Computed values

At the r2SCAN meta-GGA level, C in an interstitial position (C_i) in platinum dialuminide (PtAl2) (space group Fm-3m, #225) (most stable site, C replaces Pt and kicks it off its lattice site, C bonded to 5 Al, displaced Pt off-lattice) shows a shortest C-Al distance of 2.07 Å and a distance of C from the nearest ideal Pt site (a vacated one) of 0.68 Å.